Task: estimate the DFT-r2SCAN result for the (113) surface of ordered Hf₀.₅Zr₀.₅FeRuSi [P-4m2] (non-spin-polarized).
Answer: surface energy σ 2.54 J/m²

Q: What does r²SCAN+rVV10 give for the (001) surface of Ge₆Lu₂Ni [C2/m] (non-spin-polarized)?
A: The surface energy σ is 1.47 J/m².